tetragonal BaGaInS<sub>4</sub> (space group P4/nbm, no. 125)
functional: r²SCAN
V/N: 26.9 Å^3/atom

Sc2InAl3N6 (space group P-3m1), -0.8% biaxial strain in the (0001) plane
functional: HSE
V/N: 9.8 Å^3/atom

LiC2S2 (space group C2/m)
functional: HSE
lowest optical-branch frequency at the BZ center (negative for an imaginary mode): 52.36 cm⁻¹

tetragonal PtCu<sub>2</sub>Zn<sub>3</sub> (space group P4/mmm, no. 123), lattice fixed to that of PtAu<sub>2</sub>Zn<sub>3</sub>
functional: PET-MAD-S 1.6 (machine-learned potential)
remark: without LO-TO splitting
highest phonon wavenumber at q = 0 (without LO–TO splitting): 157 cm⁻¹